Simulation summary

MACE-MPA-0 (machine-learned potential) predicts that Mo2Ru3Nb4 in P-3m1 has a formation energy from the elements of -0.13 eV per atom. DFT (r2SCAN) gives RuCrTa2 in P4/mmm a lowest optical-branch frequency at the BZ center (negative for an imaginary mode) of 100.8 cm⁻¹. hybrid DFT (HSE06) gives AlGa2Y2N5 in R3m a formation energy from the elements of -0.90 eV per atom. DD-PBE0 predicts that zinc-blende CdS in F-43m has a computed minimum direct band gap of 2.100 eV. Experimentally, CdS (F-43m) has a band gap of 2.41 eV (cubic). DFT (r2SCAN) gives VTa5 in P4/mmm a mean density of states in a window of roughly ±0.2 eV centred on E_F of 1.419 states/eV per atom. rVV10 predicts that MgSc2HfN4 in P2/m (remark: doubtful: it includes the strain energy of another functional's geometry) has a formation energy from the elements of -1.77 eV per atom. r2SCAN+rVV10 gives Ni9PtMn2 in P-3m1 (remark: doubtful: it includes the strain energy of another functional's geometry) a formation energy from the elements of -0.16 eV per atom. optB88-vdW gives HfTi4ZrN6 in P3m1 (remark: doubtful: it includes the strain energy of another functional's geometry) a formation energy from the elements of -1.92 eV per atom.